## intermediate in the aqueous oxidation of the Si-Si bond of Si(OH)3-Si(GeH3)3 (a cluster model of SiGe) by H2O2, 3 further explicit waters, etchant at 1 mol/L, multistep oxidation; at this point: adduct
B3LYP-D4/C-PCM results
Si-Si distance (bond to the leaving group): 2.378 Å

## the first transition state in the aqueous cleavage of the Si-Si bond of SiH3-SiH3 (a cluster model of silicon) by OH⁻, 2 further explicit waters, etchant at 1 mol/L, associative path; at this point: Si-O forms
B3LYP-D4/C-PCM results
Si-Si distance (bond to the leaving group): 2.336 Å
magnitude of the imaginary frequency: 99 cm-1
Si-O distance (forming bond): 2.416 Å
angle between the forming bond and the bond to the leaving group: 78 degrees

## first transition state of silicon wet etching by NH2O⁻, modelled as aqueous cleavage of the Si-Si bond of the cluster SiH(SiH3)(OH)-SiH3, 3 further explicit waters, etchant at 1 mol/L, associative path; at this point: Si-O forms and H transfer
B3LYP-D4/C-PCM results
Si-Si distance (bond to the leaving group): 2.350 Å
magnitude of the imaginary frequency: 104 cm-1
Si-O distance (forming bond): 2.313 Å
angle between the forming bond and the bond to the leaving group: 83 degrees

## first transition state in the aqueous cleavage of the Si-Si bond of Si(OH)3-SiH2BH3⁻ (a cluster model of boron-doped silicon) by HF2⁻, 3 further explicit waters, etchant at 1 mol/L, associative path; at this point: Si-F forms
B3LYP-D4/C-PCM results
remark: continuum solvation is poor at so high a charge
Si-Si distance (bond to the leaving group): 2.342 Å
magnitude of the imaginary frequency: 127 cm-1
Si-F distance (forming bond): 2.254 Å
angle between the forming bond and the bond to the leaving group: 85 degrees

## intermediate in the aqueous oxidation of the Si-Si bond of SiF2-Si on an edge of a ten-atom cage cut from silicon and capped with H, as on a (100) face (a cluster model of silicon) by peracetic acid with HF, 3 further explicit waters, etchant at 1 mol/L, its parts already together, multistep oxidation; at this point: adduct
B3LYP-D4/C-PCM results
Si-Si distance (bond to the leaving group): 2.370 Å
Si-O distance (new bond): 1.804 Å
angle between the new bond and the bond to the leaving group: 83 degrees